Simulation summary

bare Mo(110), ordered monolayer of the thiol C4H10S (R-SH → RS* + ½ H2, R = butyl), 4.77 molecules per nm², 1 per cell | rev-vdW-DF2 (remark: this kind of calculation missed its lab check) | monolayer thickness (from the uncoated surface's top atom to the molecules', not counting H) 6.4 Å
bare monoclinic HfO2(001), ordered monolayer of the carboxylic acid C13H26O2 (R-COOH → RCOO* + H*, R = dodecyl, H* on a surface anion), 2.53 molecules per nm², 2 per cell | rev-vdW-DF2 (remark: this kind of calculation missed its lab check; includes a rearrangement of the surface) | monolayer thickness (from the uncoated surface's top atom to the molecules', not counting H) 9.4 Å
pristine Cu(111), ordered monolayer of the phosphonic acid C6H7O3P (R-PO(OH)2 → RPO3* + H2, R = phenyl), 5.21 molecules/nm², 2 per cell | rev-vdW-DF2 (remark: this kind of calculation missed its lab check; includes a rearrangement of the surface; without spin, though the layer may be magnetic) | monolayer thickness (from the uncoated surface's top atom to the molecules', not counting H) 6.9 Å